DFT results

## β-Si₃N₄(0001) surface with 6.0 NH₂/nm² and 6.0 NH/nm², reaction N-Zr(C5H5)(NH2)2* + NH3 → N-Zr(NH2)3* + CpH (co-reactant's ligand exchange; following N-H* + ZrCp(NMe2)3 → N-Zr(C5H5)(NMe2)2* + HNMe2 and then N-Zr(C5H5)(NMe2)2* + NH3 → N-Zr(C5H5)(NH2)(NMe2)* + HNMe2 and then N-Zr(C5H5)(NH2)(NMe2)* + NH3 → N-Zr(C5H5)(NH2)2* + HNMe2; the grafted Zr is bonded to one NH of the surface), cell area 1.50 nm²
r2SCAN+rVV10 results
final-state Zr–N bond length (new bond): 2.05 Å